MgY2GeO6 (P2_1/c) by HSE06 → theoretical band gap 6.72 eV